[r²SCAN] La2Ir5Ge3 in Ibam: number of 4s electrons per germanium atom in filled states = 1.4, EF-referenced center of mass of the occupied Ge 4s partial DOS = -9.58 eV, number of 4p electrons per germanium atom in filled states = 2.7, EF-referenced center of mass of the occupied Ge 4p partial DOS = -4.13 eV
[r2SCAN+rVV10] K4Cu8Te11 in C2/m: Cu-3d N(EF) per eV per Cu atom = 0.055, Te-5s N(EF) per eV per Te atom = 0.009, Te-5p N(EF) per eV per Te atom = 0.15
[r2SCAN+rVV10] HgBeTe2 in Pna21: electron effective mass for density of states calculations = 0.63 mₑ, Nc at 300 K = 1.2e+19 cm^-3, energy difference between the first and second conduction bands = 0.06 eV, effective mass of a hole (m*h) = 0.66 mₑ, m*_DOS,h = 0.99 mₑ, VB effective density of states at 300 K = 2.5e+19 cm^-3
[r2SCAN+rVV10] Na3Y2ScTe6 in C2/m: principal EFG component Vzz at the Y site = -0.103 ×10²¹ V/m², asymmetry parameter η of the Y EFG tensor = 0.67, principal EFG component Vzz at the Sc site = -0.44 ×10²¹ V/m², asymmetry parameter η of the Sc EFG tensor = 0.16, Sc quadrupolar coupling magnitude = 2.33 MHz, highest-frequency Sc NQR line = 0.499 MHz
[r²SCAN] Sr6CdHf(BO3)6 in R-3: me* = 0.66 mₑ
[r²SCAN] FeCoCuGe2 in Pmma: shear modulus of elasticity = 73.3 GPa, E = 185 GPa, Poisson ratio = 0.26, mass density = 8.17 g/cc, bulk modulus = 131 GPa, AU = 0.27
[r²SCAN] Zr3Ru2Zn in P4/mmm: unscreened Drude plasma energy = 2.90 eV, minimum unscreened plasma energy over polarizations = 2.44 eV, lowest plasmon frequency = 14.69 eV, fraction of incident sunlight absorbed by an opaque specimen = 43 %, fraction of daylight transmitted by a 10-nm-thick film = 20 %, spectral width of the indefinite-permittivity range = 0.00 eV
[r2SCAN+rVV10] NiPtBi6 in C2/m: D(EF) with spin-orbit interaction = 0.59 per eV per atom
[r2SCAN+rVV10] Au2HfTe3 in C2/m: shear modulus of elasticity = 21.2 GPa, E = 55.8 GPa, Poisson ratio = 0.31, mass density = 9.87 g/cc, bulk modulus = 47.3 GPa, AU = 0.78
[r2SCAN+rVV10] Cs3LaSb2Te6 in C2/m: calculated bandgap energy = 1.75 eV
[r2SCAN + SOC] MnPtI6 in P-31m: magnetocrystalline anisotropy K = -0.32 MJ/m³, anisotropy energy E_ani = -0.58 meV per magnetic atom
[r2SCAN+rVV10] Ta2MoSe6 in C2/m: number of 5d electrons per tantalum atom in filled states = 3.8, number of 4d electrons per molybdenum atom in filled states = 5.3, EF-referenced center of mass of the occupied Mo 4d partial DOS = -2.64 eV, number of 4p electrons per selenium atom in filled states = 4.3, EF-referenced center of mass of the occupied Se 4p partial DOS = -3.32 eV
[r²SCAN] Sc3PdZn3Ge2 in P-62m: maximum ρλ over the transport axes = 35.3 ×10⁻¹⁶ Ω m²
[r2SCAN+rVV10] Pb2AcUS6 in R3: U spin moment magnitude (with SOC) = 1.09 Bohr magnetons
[r²SCAN] BaCo2P4 in I4/mmm: elastic tensor component C11 = 197 GPa, elastic tensor component C12 = 72.6 GPa, elastic tensor component C13 = 62.6 GPa, elastic tensor component C33 = 196 GPa, elastic tensor component C44 = 78.9 GPa, elastic tensor component C66 = 51.1 GPa
[HSE06] C11H10O5 in P21: calculated bandgap energy = 4.24 eV